orthorhombic barium copper tin selenide (space group #40), temperature: 300 | hybrid DFT (HSE06) | κ_L along c at 300 K (HSE06, phonon BTE): 1.30 W/m·K